Crystal & Space group & Method & Result \\
\hline
BaCa2Te3 (barium calcium telluride) & P-3m1, no. 164 & r2SCAN+rVV10 & Ba c-axis RMS displacement at 298 K 0.110 angstrom; square root of the mean-square displacement (MSD) of Ba along an axis normal to c at 298 K 0.105 angstrom; Ca c-axis RMS displacement at 298 K 0.111 angstrom; square root of the mean-square displacement (MSD) of Ca along an axis normal to c at 298 K 0.112 angstrom; Te c-axis RMS displacement at 298 K 0.103 angstrom; square root of the mean-square displacement (MSD) of Te along an axis normal to c at 298 K 0.104 angstrom \\
BaSnTeO6 & P-31c & r²SCAN & O c-axis RMS displacement at 298 K 0.100 angstrom; square root of the mean-square displacement (MSD) of O along an axis normal to c at 298 K 0.093 angstrom \\